Computed values

| compound | space group | method | mean distance from Ir to its 8 nearest neighbours [Å] | mean distance from Pt to its 8 nearest neighbours [Å] |
|---|---|---|---|---|
| Ir₂PtAl₄ | C2/m | GGA-PBE | 2.604 | 2.624 |